zirconium in P63/mmc, H in an interstitial site at an edge ⟨a⟩ dislocation on the prismatic plane, 1/3⟨11-20⟩(1-100) slip system, line direction ξ = [0001], 1 defect per 10.2 Å of line length
functional: DFT-PBEsol
shortest bond length of H at the dislocation core: 2.03 Å
Löwdin atomic charge of H at the dislocation core: -0.16 e
distance of the lowest-energy site from the dislocation core centre: 3.6 Å
ΔV/V (Voronoi) of its most favorable site in the clean core: 4.2 %